compound	case	theory	remark	out-of-plane electric field in the film (negative if it opposes the polarization) [MV/cm]
zero-bias MIM junction of FE Hf0.5Zr0.5O2(001) (Pca2_1) with Mo(110) on both sides	MFM stack with abrupt interfaces, single-domain ordered-alloy FE of 6 cation layers, BCC molybdenum strained to the FE lattice, P counted from nonpolar cubic fluorite	r2SCAN+rVV10	not checked against measurements; the film is so thin that its interfaces distort its middle	-1.2
short-circuited W(110)/wurtzite AlN(0001)/W(110) capacitor	single-domain film of 6 cation layers, sharp interfaces, bcc W electrodes strained to the film lattice	PBEsol on r2SCAN+rVV10 geometries	not checked against measurements; the film is so thin that its interfaces distort its middle	6.7
RuAl(110)/wz-AlN(0001)/RuAl(110) stack in short circuit	single-domain film of 8 cation layers, abrupt interfaces, CsCl-type RuAl coherently strained to the film	TASK on r2SCAN+rVV10 geometries	not checked against measurements; the electrode is strained by up to 6.2%; an electrode reconstructed	2.4
(0001)-oriented wurtzite GaN between short-circuited carbon-terminated TiC(111) electrodes	single-domain model, film thickness of 8 cation planes, TiC (rock salt) epitaxially strained to the film	RPBE on r2SCAN+rVV10 geometries	not checked against measurements; an interface reacted; a band edge is near the Fermi level in r2SCAN+rVV10, so carriers may spill into the film	8.4
short-circuited capacitor of tetragonal P4mm BaTiO3(001) with VN(001) electrodes	17 cation planes thick, ending in TiO2, rock-salt VN strained to fit the film, abrupt single-domain model	RPBE on r2SCAN+rVV10 geometries	not checked against measurements; carriers spilled into the film in r2SCAN+rVV10, so barriers and fields reflect a pinned band edge, not the interface	-0.3
a shorted capacitor of tetragonal (P4mm) PbTiO3 (001) between RuO2-ended SrRuO3(001) electrodes	13 cation planes thick, ending in PbO, cubic perovskite SrRuO3 strained to fit the film, abrupt single-domain model	LDA on r2SCAN+rVV10 geometries	not checked against measurements; a band edge is near the Fermi level in r2SCAN+rVV10, so carriers may spill into the film	-3.9
zero-bias MIM junction of FE Hf0.5Zr0.5O2(111) (Pca2_1) with Ru(0001) on both sides	6 cation layers, ordered alloy, hcp Ru strained to match the film, abrupt interfaces, single domain, P referenced to cubic fluorite, 1/2 extra O per outermost cation at the top interface, P pointing toward that interface	RPBE on r2SCAN+rVV10 geometries	not checked against measurements	3.4
Ir(001)/P4mm-BaTiO3(001)/Ir(001) junction in short circuit	17 cation planes thick, ending in BaO, fcc Ir strained to fit the film, abrupt single-domain model	LDA on r2SCAN+rVV10 geometries	not checked against measurements; carriers spilled into the film in r2SCAN+rVV10, so barriers and fields reflect a pinned band edge, not the interface	2.4
a shorted capacitor of polar (Pca21) HfO2 (001) between CoAl(110) electrodes	8 cation planes thick, CsCl-type CoAl strained to fit the film, abrupt single-domain model, polarization counted from cubic fluorite	PBEsol on r2SCAN+rVV10 geometries	not checked against measurements; the electrode is strained by up to 7.3%	4.7
WZ AlN(0001) between (0001)-oriented cobalt plates with no voltage across them	8 cation planes thick, hcp Co strained to fit the film, abrupt single-domain model	RPBE on r2SCAN+rVV10 geometries	not checked against measurements; an electrode reconstructed	0.7
(0001)-oriented wurtzite Al0.67Sc0.33N between short-circuited carbon-terminated TaC(111) electrodes	single-domain film of 8 cation layers, zigzag-chain ordering of the minority cation, abrupt interfaces, rocksalt TaC coherently strained to the film	self-consistent HSE06 on r2SCAN+rVV10 geometries	not checked against measurements; a hybrid is unreliable in the metal	2.3
(0001)-oriented WZ AlN between two shorted SrMoO3(001) electrodes terminated by SrO planes	8 cation planes thick, cubic perovskite SrMoO3 strained to fit the film, single domain	LDA on r2SCAN+rVV10 geometries	not checked against measurements; an electrode reconstructed; an interface reacted; sensitive to spin	-19.1
short-circuited Pt(111)/wurtzite Al0.67Sc0.33N(0001)/Pt(111) capacitor	film: 10 cation layers, single domain, alloy ordering: zigzag minority-cation chains, electrodes: FCC Pt strained to film, interfaces: abrupt	LDA on r2SCAN+rVV10 geometries	not checked against measurements	1.3
a shorted capacitor of polar (Pca21) Hf0.5Zr0.5O2 (001) between W(110) electrodes	8 cation planes thick, ordered alloy, bcc W strained to fit the film, abrupt single-domain model, polarization counted from cubic fluorite, with Y in place of all the outermost cations and 1/2 O removed for each outermost cation at its top interface, polarized toward the top interface	PBEsol on r2SCAN+rVV10 geometries	not checked against measurements	-1.9
a shorted capacitor of polar (Pca21) HfO2 (001) between Si-ended CoSi2(001) electrodes	8 cation planes thick, fluorite-type CoSi2 strained to fit the film, abrupt single-domain model, polarization counted from cubic fluorite	self-consistent HSE06 on r2SCAN+rVV10 geometries	not checked against measurements; the electrode is strained by up to 5.6%; a hybrid is unreliable in the metal	-0.5
short-circuited IrAl/KNbO3/IrAl (001) heterostructure with Ir-terminated IrAl and with KNbO3 in the tetragonal P4mm phase	17 cation layers, NbO2-terminated, CsCl-type IrAl strained to match the film, abrupt interfaces, single domain	PBEsol on r2SCAN+rVV10 geometries	not checked against measurements; the electrode is strained by up to 6.1%; sensitive to the k-mesh; carriers spilled into the film in r2SCAN+rVV10, so barriers and fields reflect a pinned band edge, not the interface	-1.9
short-circuited IrAl/BaTiO3/IrAl (001) heterostructure with Ir-terminated IrAl and with BaTiO3 in the tetragonal P4mm phase	16 cation planes thick, ending in TiO2 below and BaO above, CsCl-type IrAl strained to fit the film, abrupt single-domain model, polarized toward the top interface	RPBE on r2SCAN+rVV10 geometries	not checked against measurements; the electrode is strained by up to 6.2%; a band edge may be pinned at the Fermi level	1.2
a shorted capacitor of wurtzite Al0.67Sc0.33N (0001) between V(001) electrodes	8 cation planes thick, ordered alloy with zigzag chains of the rarer cation, bcc V strained to fit the film, single domain	RPBE on r2SCAN+rVV10 geometries	not checked against measurements; the electrode is strained by up to 5.4%; an interface reacted; a band edge is near the Fermi level in r2SCAN+rVV10, so carriers may spill into the film	-4.4
(0001)-oriented wurtzite Al0.67Sc0.33N between short-circuited carbon-terminated TiC(111) electrodes	single-domain film 8 cation planes thick, less abundant cation ordered in zigzag chains, TiC in the rock-salt structure strained to match the film	TASK on r2SCAN+rVV10 geometries	not checked against measurements; the electrode is strained by up to 7.1%; an electrode reconstructed; an interface reacted; a band edge is near the Fermi level in r2SCAN+rVV10, so carriers may spill into the film	-9.7
a shorted capacitor of tetragonal (P4mm) KNbO3 (001) between IrO2-ended SrIrO3(001) electrodes	17 cation planes thick, ending in KO, cubic perovskite SrIrO3 strained to fit the film, abrupt single-domain model	RPBE on r2SCAN+rVV10 geometries	not checked against measurements; sensitive to spin; a band edge may be pinned at the Fermi level	-2.7
short-circuited metal-ferroelectric-metal capacitor with (001)-oriented Pca21 Hf0.5Zr0.5O2 and RhAl(110) electrodes	t_FE = 8 cation layers, ordered alloy, RhAl (CsCl type) strained to match the FE, single domain, abrupt electrode/FE interfaces, P = 0 for cubic fluorite	LDA on r2SCAN+rVV10 geometries	not checked against measurements	2.1
short-circuited ZrB2/wz-Al0.67Sc0.33N/ZrB2 heterostructure (B-terminated electrodes, all layers (0001)-oriented)	t = 8 cation layers, ordered zigzag chains of minority cations, ZrB2 (AlB2 type) strained to film, monodomain, abrupt interfaces	TASK on r2SCAN+rVV10 geometries	not checked against measurements	6.8
short-circuited TiB2/wz-Al0.75Sc0.25N/TiB2 heterostructure (Ti-terminated electrodes, all layers (0001)-oriented)	t = 8 cation layers, ordered zigzag chains of minority cations, TiB2 (AlB2 type) strained to film, monodomain, abrupt interfaces	LDA on r2SCAN+rVV10 geometries	not checked against measurements; the electrode is strained by up to 6.8%	2.0
WSi2(110)/wz-AlN(0001)/WSi2(110) stack in short circuit	8 cation planes thick, tetragonal WSi2 strained to fit the film, abrupt single-domain model	r2SCAN+rVV10	not checked against measurements; an electrode reconstructed	1.8
short-circuited Al(111)/wurtzite Al0.67Sc0.33N(0001)/Al(111) capacitor	8 cation planes thick, ordered alloy with zigzag chains of the rarer cation, fcc Al strained to fit the film, abrupt single-domain model, with 1/3 N removed and 1/3 O added for each outermost cation at its top interface, polarized toward the top interface	r2SCAN+rVV10	not checked against measurements; an electrode reconstructed	-2.8
zero-bias MIM junction of FE ZrO2(001) (Pca2_1) with Zr(0001) on both sides	film thickness: 8 cation planes, electrodes: hcp Zr strained to the film, interfaces: abrupt, single domain, P reference: cubic fluorite	TASK on r2SCAN+rVV10 geometries	not checked against measurements; the electrode is strained by up to 6.2%; an electrode reconstructed	0.8
a shorted capacitor of polar (Pca21) ZrO2 (111) between Ni(111) electrodes	6 cation planes thick, fcc Ni strained to fit the film, abrupt single-domain model, polarization counted from cubic fluorite	r2SCAN+rVV10	not checked against measurements	0.8
a shorted capacitor of polar (Pca21) Hf0.5Zr0.5O2 (001) between Ti-ended TiN(111) electrodes	8 cation planes thick, ordered alloy, rock-salt TiN strained to fit the film, abrupt single-domain model, polarization counted from cubic fluorite, with 1/2 O added for each outermost cation at its top interface, polarized away from the top interface	PBEsol on r2SCAN+rVV10 geometries	not checked against measurements; the film became distorted at an interface	-0.6
a shorted capacitor of polar (Pca21) HfO2 (001) between Zr-ended ZrN(111) electrodes	8 cation planes thick, rock-salt ZrN strained to fit the film, abrupt single-domain model, polarization counted from cubic fluorite	r2SCAN+rVV10	not checked against measurements; the electrode is strained by up to 6.9%	-3.1
a shorted capacitor of tetragonal (P4mm) BaTiO3 (001) between Fe(001) electrodes	17 cation planes thick, ending in BaO, bcc Fe strained to fit the film, abrupt single-domain model	r2SCAN+rVV10	not checked against measurements; sensitive to the k-mesh; carriers spilled into the film in r2SCAN+rVV10, so barriers and fields reflect a pinned band edge, not the interface	0.1
short-circuited capacitor of tetragonal P4mm PbTiO3(001) with VN(001) electrodes	17 cation planes thick, ending in PbO, rock-salt VN strained to fit the film, abrupt single-domain model	LDA on r2SCAN+rVV10 geometries	not checked against measurements; the electrode is strained by up to 5.3%; carriers spilled into the film in r2SCAN+rVV10, so barriers and fields reflect a pinned band edge, not the interface	0.2
shorted SrIrO3(001)/PbZr0.5Ti0.5O3(001)/SrIrO3(001) MFM stack (tetragonal P4mm ferroelectric, IrO2 electrode termination)	17 cation planes thick, ending in PbO, ordered alloy, cubic perovskite SrIrO3 strained to fit the film, abrupt single-domain model	r2SCAN+rVV10	not checked against measurements; sensitive to spin	-3.6